Calculated properties

formula; space group; system; functional; remark; defect formation energy [eV]
MgLaZn2In; I-4m2; neutral La-on-In antisite, 25-atom cell, from the pure elements; r²SCAN+SOC; doubtful: it includes the strain energy of another functional's geometry; 1.99
TaVRh₆; P4/mmm, No. 123; neutral vacant vanadium site, vs. pure elements, 32 atoms/cell; r2SCAN; -; 3.36
BeZnS₂; I4̄2d, No. 122; neutral vacant S site, vs. pure elements, 32 atoms/cell; MACE-MPA-0 (machine-learned potential); -; 3.71
Cd₆SSe₅; P31m, No. 157; neutral interstitial O, vs. pure elements, 36 atoms/cell; HSE06; -; 0.26
WMo₃S₆Te₂; Pm, No. 6; neutral interstitial H, vs. pure elements, 24 atoms/cell; rVV10; -; 1.21
AuCu₃Sn₂Bi₂; P3m1, No. 156; neutral Au antisite on the Cu site (next to 1 Au, 1 Cu and 6 Sn), vs. pure elements, 32 atoms/cell; HSE06; doubtful: it includes the strain energy of another functional's geometry; -0.21
WNi₂; P6/mmm, No. 191; neutral vacant W site, supercell size: 36 atoms, chemical potential limit: Ni-rich; r²SCAN+rVV10; -; 3.81
ZrSi₂C₃; Pmm2, No. 25; neutral C antisite on the Si site (site 3 of 3), vs. pure elements, 24 atoms/cell; PBEsol; -; 4.78
Mo₄S₂Se₅Te; Pm, No. 6; neutral Te antisite on the Mo site (next to 1 S, 3 Se and 2 Te), vs. pure elements, 24 atoms/cell; PET-OMat-S+D3(BJ) (machine-learned potential); -; 4.56
YSc₄AlN₆; P3m1, No. 156; neutral Y antisite on the Al site, vs. pure elements, 48 atoms/cell; LDA; doubtful: it includes the strain energy of another functional's geometry; -0.81
La₂Pd₄NiSb₃; P4̄m2, No. 115; neutral vacant Pd site (site 2 of 3), vs. pure elements, 30 atoms/cell; SevenNet-l3i5 (machine-learned potential); -; 0.82
Zr₂PdNi₃In₂; P4̄m2, No. 115; neutral vacant Ni site (site 3 of 3), vs. pure elements, 32 atoms/cell; HSE06; doubtful: it includes the strain energy of another functional's geometry; 0.73